Calculated properties

one H2 molecule on free-standing monolayer 1H-MoSe2 with a single Se vacancy in the top face, in its physisorption well on the upper side / r²SCAN+rVV10 (remark: the molecule can also react with the sheet) / H–H separation within the guest molecule: 0.745 Å / largest atomic shift in the 2D host lattice: 0.00 Å / magnetic moment from the integrated net spin density: 0.00 Bohr magnetons